Computed values

Crystal & Symmetry & Case & Method & Lattice constant a [Å] & Lattice constant b [Å] & Lattice constant c [Å] & Mean distance from the doped site to its 6 nearest neighbours [Å] & Change in volume per atom [%] \\
\hline
Hf3Zr2C5 & C2/m & Sc substituting for Hf (site 2 of 2), 1 in 9 & GGA-PBE & 5.728 & 3.305 & 13.63 & 2.355 & 0.052 \\